Calculated properties

CaTeO$_{3}$ (#4) by DFT-r2SCAN → ρ$_{calc}$ 4.17 g cm⁻³, ΔE vs. competing phases 16 meV/atom, atomization energy per atom 4.69 eV/atom